DFT results

Compound	Symmetry	System	Theory	Remark	Result
4H-SiC	P63mc	Li on C's site, on the 2a site with 4 Si neighbours at a mean 1.89 Å	r2SCAN with HSE06 band edges	a charge may not be stable; the host's gap may be too narrow	(+1/0) thermodynamic transition level above the valence band edge 2.08 eV; (+1/0) thermodynamic transition level below the conduction band edge 1.06 eV; (0/-1) thermodynamic transition level above the valence band edge 2.27 eV; (0/-1) thermodynamic transition level below the conduction band edge 0.87 eV
monocation [Ru(C4H5O4)(OH)(H2O)4]⁺ in water solution	-	octahedral, doublet, ligand bound by 1 carboxyl O, protonated at carboxyl O; ligand, in any protonation state: succinate	B3LYP-D4/C-PCM with no outer waters	-	highest harmonic frequency 3792 cm-1
wurtzite AlN	P63mc	interstitial N next to interstitial N, charge 0, atom: Al with 6 N at 1.86 to 2.31 Å, 1.9 Å from the defect	HSE06 ΔSCF on r2SCAN geometries	such values missed their lab check, which had only other elements	change in aluminum 2p binding energy from its perfect-crystal value 0.22 eV
single Bi atom on freestanding 1H-phase MoTe2 monolayer with two Te vacancies on opposite faces at nearest sites	-	transition state for permeation through the layer	r2SCAN+rVV10	-	normal distance to the central plane of the 2D layer 0.00 Å; atoms-in-molecules (AIM) charge on Bi -0.11 e; m_Hirshfeld(Bi) 0.06 μ_B; spin moment of the whole cell (N↑ − N↓) 1 μ_B; shortest Bi-Mo distance 2.67 Å; structural deformation energy of the sheet 2.84 eV
the reaction CH2OH* → HCHO* + H* on Al/Sc-terminated Al3Sc(111)	-	-	RPBE//rev-vdW-DF2	-	forward activation barrier from the adsorbed reactant 0.62 eV
hcp rhenium	P63/mmc	-	PBEsol + Boltzmann transport with electron-phonon scattering	the same calculation in r2SCAN missed its lab check on Hall coefficients for a constant mean free path; the lattice has imaginary phonons at 295 K in one or more functionals	weak-field ordinary Hall coefficient at 295 K with the magnetic field along the a axis 1.86 ×10⁻¹⁰ m³/C; normal Hall coefficient at 295 K in a weak magnetic field parallel to c (negative for n-type conduction) 2.28 ×10⁻¹⁰ m³/C; ordinary RH at 295 K (low-field limit, directional average, negative if electron-like) 2.00 ×10⁻¹⁰ m³/C; Hall mobility μH limited by electron-phonon scattering (T = 295 K, from orientationally averaged quantities) 16 cm²/(V s)
gas-phase abstraction Ru(EtCp)(dmpd) + OH → Ru(cyclo[C(CHCH3)CHCHCHCH])(dmpd) + H2O	-	dmpd: 2,4-dimethylpentadienyl	collision theory for hard spheres 5 Å across	not checked against measurements; no saddle was found, and the real rate may be far lower	log10 rate constant (upper bound, cm3 molecule-1 s-1, 100 °C, high-P limit) -9.3; log10 rate constant (upper bound, cm3 molecule-1 s-1, 200 °C, high-P limit) -9.2; log10 rate constant (upper bound, cm3 molecule-1 s-1, 300 °C, high-P limit) -9.2; log10 rate constant (upper bound, cm3 molecule-1 s-1, 400 °C, high-P limit) -9.1
gas-phase ion-pair formation e⁻ + HfI(NMe2)2 → Hf(NMe2)2⁺ + I⁻ + e⁻	-	-	PBE0-D3(BJ)//ωB97X-D3(BJ)	not checked against measurements	thermochemical reaction threshold ΔE(0 K) 6.53 eV
gaseous Mo(NtBu)2H	-	name: bis(tert-butylimido)hydridomolybdenum	ωB97X-D3(BJ)	-	ZPE correction 7.116 eV
the reaction Ir(C2H4)2(acac)* + O* → Ir(C2H4)2* + CH3C(O)2CHC(CH3)O* on Ir(211)	-	acac: acetylacetonate	harmonic transition-state theory on r2SCAN+rVV10//rev-vdW-DF2	the same calculation in rev-vdW-DF2 missed its lab check on barriers; only an estimate, as no saddle converged	log10(kf/s⁻¹) at 200 °C, per site at unit coverages -8.4; log10(kf/s⁻¹) at 300 °C, per site at unit coverages -4.6; log10(kf/s⁻¹) at 400 °C, per site at unit coverages -1.8; log₁₀(k_−1/s⁻¹), reverse step, per site with θ = 1 for each reacting adsorbate, T = 300 °C -13.9
gas-phase GaBr homolysis to Ga and Br	-	-	r2SCAN-D4//ωB97X-D3(BJ)	not checked against measurements	bond dissociation energy D_0 4.25 eV
gaseous methyltrioxorhenium (ReO3Me)	-	C atom (bonded to 3 H and Re), gas phase, single molecule	HSE06 ΔSCF on r2SCAN+rVV10 geometries	its lab check passed, but lacked some of these elements	binding energy Eb of the carbon 1s level with respect to the vacuum level on a scale anchored to one measured peak 291.63 eV; C 1s binding energy shift relative to C bonded to 4 H in gas-phase CH4 0.79 eV
a free-standing (-101) film of 8 cation layers cut from monoclinic (P21/c) ZrO2	-	with 1 H2O taken up on each face per 35 Å² cell	r2SCAN on r2SCAN+rVV10 geometries	not checked against measurements	E_rel w.r.t. monoclinic P21/c bulk and H2O(g) at 0 K 186.5 meV per cation
cyclo[CH(SiCl3)CHCHCHCH] adsorbed on Si-terminated C54-TiSi2(111)	-	-	detailed balance with unit sticking on rev-vdW-DF2	this method missed its lab check on binding energies	log10(k_des/s⁻¹) at 200 °C 11.2; log10(k_des/s⁻¹) at 300 °C 12.5; log10(k_des/s⁻¹) at 400 °C 13.4
reaction of [Al(H2O)6]³⁺ with C2H4NO2⁻ in water to give [Al(C2H5NO2)(OH)(H2O)4]²⁺ and H2O	-	ligand, in any protonation state: glycinate	LC-ωPBE-D3(BJ)/SMD//B3LYP-D4 with no outer waters	the same calculation in ωB97M-V/SMD missed its lab check; the method's mean absolute error on like measurements is 8.8 log units	log K for binding at 25 °C 19.7
Cu(hfac)(cod) adsorbed on Al-terminated θ-CuAl2(001)	-	cod: 1,5-cyclooctadiene, hfac: hexafluoroacetylacetonate	rev-vdW-DF2	a bond is so stretched that an adsorbate may be little more than its pieces; some starts fell apart, so it may be short-lived	shortest Cu–Al bond length between adsorbate and surface 2.45 Å; shortest O–Al bond length between adsorbate and surface 1.82 Å; shortest C–Al bond length between adsorbate and surface 2.11 Å; longest intra-adsorbate Cu-C bond length 2.28 Å; longest intra-adsorbate C-C bond length 1.55 Å; longest intra-adsorbate O-C bond length 1.50 Å
La-doped layered hexagonal GaN (8.33% of cation sites, layers held flat)	-	in-plane lattice fixed to that of wurtzite (0001) at +3% biaxial strain, one Ga44La4N48 special quasirandom structure	r2SCAN+rVV10	-	volume/cation 23.79 Å³; lattice parameter ratio c/a 1.467; in-plane film stress, averaged over the two in-plane directions (tensile > 0) -3.0 GPa
Ca_Hf–V_O complex at the 180° (010) domain wall in orthorhombic Pca2_1 Hf0.5Zr0.5O2	-	with the tetragonal pattern reversed and the polar layers in register, which is locally Pbca, cations ordered in planes that alternate along c, charge 0, defect at (0, 0, 0) and (0.25, -0.25, 0.25) of the non-polar parent's cell, 3-fold O site, one defect per 53 Å² of wall	r2SCAN+rVV10	not checked against measurements	defect-to-DW binding energy (positive means attraction) 0.083 eV; absolute value of the defect energy difference between the two domains 0.000 eV
atomic S adsorbed on clean Ru(0001)	-	surface coverage 0.99 /nm²	r2SCAN+rVV10	-	shortest bond from adsorbate S to surface Ru 2.30 Å
amorphous oxide with a metal composition of In:Ga:Zn = 1:3:6	-	O atom (bonded to 2 In and 2 Zn at 1.85 to 2.25 Å), defect-free, melt-quenched sample 2	r2SCAN meta-GGA	such values missed their lab check; a learned potential made the glass	¹⁷O quadrupolar coupling constant C_Q 1.75 MHz; asymmetry parameter of the nuclear quadrupole interaction 0.20
diamond-structure Si (Fd-3m) in which Ga replaces 1.85% of the atoms (N_Ga = 9.2×10²⁰ cm⁻³)	-	non-SOC calculation, ordered array of neutral impurities, host at its undoped r2SCAN lattice constants	HSE06 on r2SCAN geometries	not checked against measurements	number of valence-band holes per acceptor 1; computed Eg (undoped host) 1.149 eV
substitutional nitrogen impurity (N_O) in amorphous In-Ga-Zn-O of composition In:Ga:Zn = 1:4:1	-	site: O, original first shell: 3 Ga at 1.82/2.03/2.18 Å + 1 In at 2.34 Å	HSE06 hybrid DFT	a learned potential made the glass; not checked against measurements, and a related check on crystals missed; one site in one model	(+1/-1) thermodynamic transition level above the valence band edge 1.67 eV
m-ZrO2 (space group P21/c) with substitutional Y at 3.12% and Sc at 3.12% of cation sites plus charge-compensating vacancies at 1.56% of O sites	-	fully relaxed, single Zr30YScO63 SQS	DFT-LDA	not checked against measurements	min(apc, bpc, cpc) 5.099 Å; bpc (apc ≤ bpc ≤ cpc) 5.183 Å; largest of the three pseudocubic cell lengths 5.242 Å
bare Mo(110)	-	reaction [C3H5O]* + MoCl5 → Cl* + [C3H5O]MoCl4* at a full inhibitor layer of acetone (bound by acetone → C3H5O* + ½ H2; 4.6 per nm²), 1.54 nm² cell, gas at 10 Pa	transition-state theory on rev-vdW-DF2//r2SCAN+rVV10	not checked against measurements; each molecule is taken to wait as the bound ion; from a constrained structure, not a true saddle; the adsorbed precursor is ionized, so this holds only at about one per cell; the top may be a constrained point on the way into the layer; with estimated vibrations	Arrhenius activation energy of the reaction from the adsorbed state at 400 °C 0.37 eV; log10(k/s⁻¹) from the adsorbed state at 400 °C 9.2; log10 of the forward rate per site in s⁻¹ at 400 °C, ignoring the reverse reaction 4.1
WI3 on W(110)	-	-	optB88-vdW//rev-vdW-DF2	the same calculation in rev-vdW-DF2 missed its lab check on binding energies; a bond is so stretched that an adsorbate may be little more than its pieces; some starts fell apart, so it may be short-lived	harmonic ΔG_ads at 200 °C, 10 Pa -5.69 eV; harmonic ΔG_ads at 300 °C, 10 Pa -5.39 eV; harmonic ΔG_ads at 400 °C, 10 Pa -5.10 eV
cubic scandia	Ia-3	interstitial H atom, minimum-energy configuration at every charge state	HSE06 hybrid DFT	not checked against measurements	algebraically smallest eigenvalue of Pij, the elastic dipole tensor, in the -1 charge state with EF at the valence-band edge (positive if the crystal expands) 2.6 eV; median eigenvalue of Pij for q = -1 and EF = Ev (positive = lattice expansion) 5.0 eV; maximum eigenvalue of the elastic dipole tensor Pij for q = -1 and EF = E_VBM (positive = expansive) 5.0 eV
Pt (platinum)	Fm-3m	La_Pt at the (111) intrinsic stacking fault	r2SCAN meta-GGA	not checked against measurements	E_seg at the site nearest the fault plane, negative for binding -0.519 eV
(101) face of alpha-cristobalite SiO2 carrying 4.9 hydroxyls per square nanometre as single silanols	-	Cl atom (in Cl2OV; bonded to V; one of 2 alike) of the adsorbed product of the step O-H* + VOCl3 → O-VOCl2* + HCl, at a coverage of 0.61/nm²	HSE06 ΔSCF on r2SCAN+rVV10 geometries	not checked against measurements; the product may have lower forms	Cl 2p3/2 core-level shift with respect to V-bound Cl in gaseous VOCl3 -0.63 eV
InP (indium(III) phosphide)	P63mc	deformation-type intrinsic stacking fault (I2) on (0001)	HSE06 on r2SCAN geometries	-	fault energy per unit area -18.7 mJ/m²
amorphous oxide of Ga and Zn in the atomic ratio 1:2	-	Ga atom (neighbours O at 1.81, 1.86, 1.88 and 1.91 Å; nearest metal Zn at 2.84 Å; 4.48 Å from the defect) at an O vacancy (charge +1; the missing O was bonded to 2 Ga and 1 Zn; nearest metals Ga at 1.7 Å, Zn at 1.9 Å, Zn at 2.5 Å, Ga at 3.2 Å and Zn at 3.6 Å)	LAK on r2SCAN geometries	a learned potential made the glass; this form is never the stable one in HSE06	s-channel spin population in the atom's projector augmented-wave sphere 0.002 electrons; atomic p spin population (PAW sphere) 0.002 electrons; d contribution to the atomic spin moment inside the PAW sphere 0.001 electrons
pristine (100) surface of TiN	-	reaction PhSH → SPh* + H* (by S-H scission, with the H going to the surface's N; PhSH = benzenethiol), 1.16 nm² periodic slab, gas held at 10 Pa	transition-state theory on optB88-vdW//r2SCAN+rVV10	r2SCAN+rVV10 missed its lab check on sticking probabilities	log10(k/s⁻¹) from the adsorbed state at 250 °C 11.1
initially bare Si0.5Ge0.5(100), with buckled dimers (p(2×2)), after adsorbing 13.1 Br per nm²	-	removal of one surface atom as GeBr4(g), cell area 1.23 nm²	r2SCAN+rVV10	not checked against measurements; a rebuilt layer, which a real surface needn't reach; an upper bound; one random arrangement of the alloy	energy required for removal at the least strongly held site found, any ligands being taken from the surface 1.88 eV